DFT results

monoclinic HfO2 (P2_1/c, No. 14), missing hafnium atom (v(Hf)), spin magnetic moments of 1 and 0 μB in charge states -1 and -2, respectively, metastable in charge state -2 by hybrid DFT (HSE06) (remark: one charge is never the lowest (negative U)) => mass-weighted displacement ΔQ between the charge states (-1/-2) 5.45 amu^½ Å, largest displacement of an atom between the charge states (-1/-2) 0.84 Å
α-Al2O3 (R-3c, No. 167), interstitial iridium atom (Ir(i)), spin magnetic moments of 1 and 0 μB in charge states 0 and -1, respectively, metastable in charge state 0 by hybrid DFT (HSE06) (remark: one charge is never the lowest (negative U)) => mass-weighted displacement ΔQ between the charge states (0/-1) 5.25 amu^½ Å, largest displacement of an atom between the charge states (0/-1) 0.35 Å
α-quartz SiO2, interstitial iridium atom (Ir(i)), spin magnetic moments of 0 and 1 μB in charge states -1 and -2, respectively, metastable in charge state -2 by hybrid DFT (HSE06) => mass-weighted displacement ΔQ between the charge states (-1/-2) 10.97 amu^½ Å, largest displacement of an atom between the charge states (-1/-2) 0.84 Å
monoclinic ZrO2 (P21/c), Te on O's site, on the O site with 3 Zr neighbours at a mean 2.09 Å, net spin 0 μB at charge 0 and 1 μB at charge -1 by hybrid DFT (HSE06) => mass-weighted displacement ΔQ between the charge states (0/-1) 1.90 amu^½ Å, largest displacement of an atom between the charge states (0/-1) 0.17 Å
alpha-GaN, interstitial nickel atom (Ni(i)), M_tot = 2 μ_B at q = +2, M_tot = 1 μ_B at q = +1 by HISS => mass-weighted displacement ΔQ between the charge states (+2/+1) 4.48 amu^½ Å, largest displacement of an atom between the charge states (+2/+1) 0.47 Å
β-Si3N4, yttrium incorporated on the silicon sublattice (Y(Si)), spin magnetic moments of 1 and 0 μB in charge states -2 and -3, respectively, metastable in charge state -2 by HISS (remark: one charge is never the lowest (negative U)) => mass-weighted displacement ΔQ between the charge states (-2/-3) 4.04 amu^½ Å, largest displacement of an atom between the charge states (-2/-3) 0.56 Å
zincblende GaAs (F-43m, No. 216), ruthenium incorporated on the gallium sublattice (Ru(Ga)), M_tot = 1 μ_B at q = 0, M_tot = 2 μ_B at q = -1 by HISS (remark: the spin is unsure) => mass-weighted displacement ΔQ between the charge states (0/-1) 2.72 amu^½ Å, largest displacement of an atom between the charge states (0/-1) 0.13 Å
InGaZnO4 (P2/m, No. 10), missing zinc atom (v(Zn)), no cation disorder, net spin moment 0 μB in charge state 0 and 1 μB in charge state -1, charge state 0 being a metastable configuration by DFT (r2SCAN) (remark: one charge is never the lowest (negative U); may be a broken-symmetry spin state) => mass-weighted displacement ΔQ between the charge states (0/-1) 0.89 amu^½ Å, largest displacement of an atom between the charge states (0/-1) 0.04 Å
H interstitial near the interface of SiO2 and Si0.75Ge0.25(001) strained to Si, z = 6.8 Å into Si0.75Ge0.25 from interface 2, at charge +1 1 Ge and 1 Si neighbours, at charge -1 1 Si neighbours by hybrid DFT (HSE06) (remark: one site in one model; a metastable level; its depth differs with its charge; this method missed its lab check; includes rebonding) => mass-weighted displacement ΔQ between the charge states (0/-1) 7.0 amu^½ Å
zincblende InP, gold incorporated on the indium sublattice (Au(In)), M_tot = 2 μ_B at q = 0, M_tot = 1 μ_B at q = -1 by DFT (r2SCAN) (remark: the spin is unsure) => mass-weighted displacement ΔQ between the charge states (0/-1) 2.65 amu^½ Å, largest displacement of an atom between the charge states (0/-1) 0.10 Å
silicon dangling bond back-bonded to three oxygen atoms near the interface of SiO2 with Si0.5Ge0.5(001) coherently strained to Si, a-SiO2 side of interface 2, d = 3.2 Å by hybrid DFT (HSE06) (remark: one site in one model; one charge is only metastable; this method missed its lab check; includes rebonding) => mass-weighted displacement ΔQ between the charge states (0/-1) 9.9 amu^½ Å
wurtzite AlN, missing nitrogen atom (v(N)), M_tot = 1 μ_B at q = 0, M_tot = 0 μ_B at q = -1 by DD-r²SCAN (remark: the spin is unsure) => mass-weighted displacement ΔQ between the charge states (0/-1) 1.49 amu^½ Å, largest displacement of an atom between the charge states (0/-1) 0.11 Å
CuAu-type In0.5Ga0.5As, substitutional Tc on the Ga site, N↑ − N↓ equivalent to 1 μB at q = +1 and 0 μB at q = 0 by DFT (r2SCAN) => mass-weighted displacement ΔQ between the charge states (+1/0) 1.08 amu^½ Å, largest displacement of an atom between the charge states (+1/0) 0.03 Å
diamond cubic Si, substitutional nitrogen dopant (N(Si)), M_tot = 1 μ_B at q = 0, M_tot = 0 μ_B at q = -1 by HISS => mass-weighted displacement ΔQ between the charge states (0/-1) 1.89 amu^½ Å, largest displacement of an atom between the charge states (0/-1) 0.26 Å
α-Ge, substitutional mercury dopant (Hg(Ge)), M_tot = 2 μ_B at q = 0, M_tot = 1 μ_B at q = -1 by HISS (remark: the spin is unsure) => mass-weighted displacement ΔQ between the charge states (0/-1) 2.12 amu^½ Å, largest displacement of an atom between the charge states (0/-1) 0.08 Å
hexagonal La2O3 (P-3m1, No. 164), manganese incorporated on the lanthanum sublattice (Mn(La)), M_tot = 1 μ_B at q = +3, M_tot = 2 μ_B at q = +2 by HISS (remark: the spin is unsure; may be a broken-symmetry spin state) => mass-weighted displacement ΔQ between the charge states (+3/+2) 3.60 amu^½ Å, largest displacement of an atom between the charge states (+3/+2) 0.24 Å
4H-SiC (P6_3mc, No. 186), boron–vacancy defect pair (B(Si)–v(Si)), hh configuration (hexagonal Si site + hexagonal Si site), total magnetic moment 3 μB for q = -2 and 2 μB for q = -3, metastable configuration for q = -3 by DD-r²SCAN (remark: the spin is unsure; the pair isn't bound at some charges) => mass-weighted displacement ΔQ between the charge states (-2/-3) 0.77 amu^½ Å, largest displacement of an atom between the charge states (-2/-3) 0.06 Å
an O vacancy near the interface of amorphous Al2O3 on amorphous In3GaZn2O8, 3.9 Å into the amorphous In3GaZn2O8 from interface 1, at a site bonded to 1 Ga + 2 In + 1 Zn by hybrid DFT (HSE06) (remark: one site in one model; one charge is only metastable; the glass itself may hold the carrier; the defect moves or rebonds away from this site; not converged with the cell's size; a lower structure may be missing; this method missed its lab check; includes rebonding) => mass-weighted displacement ΔQ between the charge states (+2/0) 36.8 amu^½ Å
zincblende Si0.5Ge0.5, interstitial manganese atom (Mn(i)), chemically ordered alloy, total spin moment of 5 μ_B in the +2 charge state and 4 μ_B in the +1 charge state by DD-r²SCAN => mass-weighted displacement ΔQ between the charge states (+2/+1) 1.33 amu^½ Å, largest displacement of an atom between the charge states (+2/+1) 0.09 Å
sinoite (Si2N2O), missing oxygen atom (v(O)), M_tot = 0 μ_B at q = +2, M_tot = 1 μ_B at q = +1 by DFT (r2SCAN) (remark: one charge is never the lowest (negative U)) => mass-weighted displacement ΔQ between the charge states (+2/+1) 4.23 amu^½ Å, largest displacement of an atom between the charge states (+2/+1) 0.51 Å
H_i in the interfacial region of SiO2 on Si(111), 9.0 Å on the Si side of interface 2, coordinated by 2 Si at charge +1 and by 1 Si at charge -1 by hybrid DFT (HSE06) (remark: one site in one model; this method missed its lab check; includes rebonding) => mass-weighted displacement ΔQ between the charge states (+1/-1) 4.7 amu^½ Å
an O vacancy near the interface of GeO2 on Ge(001), 4.9 Å into the amorphous GeO2 from interface 2, at a site bonded to 2 Ge by hybrid DFT (HSE06) (remark: one site in one model; one charge is only metastable; this method missed its lab check; includes rebonding) => mass-weighted displacement ΔQ between the charge states (0/-1) 13.9 amu^½ Å
O interstitial near the amorphous HfO2/amorphous InGaZnO4 interface, 0.5 Å into the amorphous HfO2 from interface 1, bonded to 1 Hf + 1 O + 1 Zn at charge 0, bonded to 1 Hf + 1 In + 1 Zn at charge -2 by hybrid DFT (HSE06) (remark: one site in one model; one charge is only metastable; its depth differs with its charge; this method missed its lab check; includes rebonding) => mass-weighted displacement ΔQ between the charge states (0/-1) 14.9 amu^½ Å